First-principles data

Crystal & Space group & Theory & Result \\
\hline
Hg₂PdNpO₆ (mercury palladium neptunium oxide) & No. 12 & r²SCAN+U & absolute value of the spin moment μS at the Np site (SOC included) 0.93 Bohr magnetons \\
CuOsF₆ (copper osmium fluoride) & No. 2 & r²SCAN+U & absolute value of the spin moment μS at the Cu site (SOC included) 0.66 Bohr magnetons; absolute value of the spin moment μS at the Os site (SOC included) 0.99 Bohr magnetons \\
Ag2 F8 Sb1 & No. 12 & r²SCAN+rVV10 & absolute value of the spin moment μS at the Ag site (SOC included) 0.30 Bohr magnetons; net spin magnetisation including spin-orbit coupling 0.97 μB per formula unit \\
FeTa2S6 & C2/m & r²SCAN+rVV10 & absolute value of the spin moment μS at the Fe site (SOC included) 2.37 Bohr magnetons \\
K2LiPuCl6 & P21/c & r²SCAN+U & absolute value of the spin moment μS at the Pu site (SOC included) 4.56 Bohr magnetons; net spin magnetisation including spin-orbit coupling 4.86 μB per formula unit \\
KRhUS₃ (potassium rhodium uranium sulfide) & No. 63 & r²SCAN & absolute value of the spin moment μS at the Rh site (SOC included) 0.17 Bohr magnetons; absolute value of the spin moment μS at the U site (SOC included) 1.15 Bohr magnetons; net spin magnetisation including spin-orbit coupling 0.94 μB per formula unit \\
CdCr₂SnO₆ (cadmium chromium tin oxide) & No. 146 & r²SCAN+U & absolute value of the spin moment μS at the Cr site (SOC included) 2.44 Bohr magnetons \\
Hf6CrBi2 & P-62m & r²SCAN & absolute value of the spin moment μS at the Cr site (SOC included) 2.33 Bohr magnetons; net spin magnetisation including spin-orbit coupling 2.46 μB per formula unit \\
Ni-Rh-Ir compound NiRh₂Ir₈ & No. 12 & r²SCAN & absolute value of the spin moment μS at the Ni site (SOC included) 0.10 Bohr magnetons \\
TiH2I3 & P63/mmc & r²SCAN+U+rVV10 & absolute value of the spin moment μS at the Ti site (SOC included) 0.90 Bohr magnetons \\
FrNiGaF6 & Imma & r²SCAN+U & absolute value of the spin moment μS at the Ni site (SOC included) 1.75 Bohr magnetons \\
La₂MnPt₇P₃ (lanthanum manganese platinum phosphide) & No. 119 & r²SCAN & absolute value of the spin moment μS at the Mn site (SOC included) 4.32 Bohr magnetons \\
Na2Ag2PuTe4 & C2/m & r²SCAN+rVV10 & absolute value of the spin moment μS at the Pu site (SOC included) 4.51 Bohr magnetons \\
Na3AgU2Se6 & C2/m & r²SCAN+rVV10 & absolute value of the spin moment μS at the U site (SOC included) 1.89 Bohr magnetons; net spin magnetisation including spin-orbit coupling 3.78 μB per formula unit \\
PuMn₂Si₂ (plutonium manganese silicide) & No. 139 & r²SCAN & absolute value of the spin moment μS at the Pu site (SOC included) 4.64 Bohr magnetons; absolute value of the spin moment μS at the Mn site (SOC included) 3.33 Bohr magnetons \\
Hf-Zr-Co compound HfZrCo & No. 69 & r²SCAN & absolute value of the spin moment μS at the Co site (SOC included) 0.79 Bohr magnetons \\